First-principles data

When Ag2Ni2RhO6 (C2/m) is calculated with HSE, the calculated band gap is 0.22 eV.